We ran RPBE ΔSCF on r2SCAN+rVV10 geometries on an Al atom (in C4H10AlO; bonded to O and C, and to 3 Cu of the surface) of the adsorbed product of the step AlMe2(OiPr) → AlMe(OiPr)* + Me* on bare Cu(111) (coverage 1.14 per nm²) (remark: its lab check passed, but had no case like this; its calibration, in a metal, may not carry over; the product may have lower forms) and found that its EB(Al 2p3/2) (EF = 0, calibrated to one experimental line) is 72.89 eV.
When an O atom (bonded to 4 Zn; 3.96 Å from the defect) at an O vacancy (charge +2; the missing O was bonded to 3 Zn; nearest metals Zn at 2.1 Å, Zn at 2.2 Å, Zn at 2.8 Å, Zn at 2.8 Å and Zn at 3.2 Å) in amorphous In-Zn oxide (In:Zn = 1:2) is calculated with HSE06 on r2SCAN geometries (remark: such values missed their lab check; a learned potential made the glass), the ¹⁷O C_Q is 1.67 MHz.
We ran HISS on C on O's site in monoclinic ZrO2 (P21/c) (on the O site with 3 Zr neighbours at a mean 2.09 Å, net spin 1 μB at charge +1 and 0 μB at charge 0, in a metastable form at charge 0) (remark: one charge is never the lowest (negative U)) and found that its configuration-coordinate difference ΔQ between the q = +1 and q = 0 equilibrium geometries is 1.87 amu^½ Å and its maximum ionic displacement between the +1 and 0 charge states is 0.12 Å.
When the reaction Al(N(CH3)3)* → Al* + N(CH3)3* on Al/Cu-terminated η2-CuAl(001) (axes b < c < a) is calculated with RPBE//rev-vdW-DF2 (remark: this method puts whole depositions too far uphill), the reaction energy for separately adsorbed reactants and products is 0.10 eV.